Computed values

When Ca2RhAuN in P4/mmm is calculated with r²SCAN, the interband ε2 (0.5 eV) is 8.0, the interband ε2 (0.75 eV) is 6.3, the interband ε2 (1 eV) is 10, the interband ε2 (1.25 eV) is 19, the interband ε2 (1.5 eV) is 20 and the interband ε2 (2 eV) is 13.
When CaZnPb in P6_3/mmc is calculated with r²SCAN, the mean interband ε2 from 800 to 2500 nm is 25.
When La2MgCu4Ga3 in P-4m2 is calculated with r²SCAN, the absorption of a small sphere in water (400 to 700 nm) is 24 μm²/μm³ and the absorption of a small sphere in water (700 to 1350 nm) is 5.3 μm²/μm³.
When C4H12GaNO in P2_1/c is calculated with r²SCAN+rVV10, the mean Bader charge (N) is -0.66 e, the mean Bader charge (H) is 0.03 e, the mean Bader charge (Ga) is 1.50 e, the mean Bader charge (C) is -0.08 e and the mean Bader charge (O) is -0.83 e.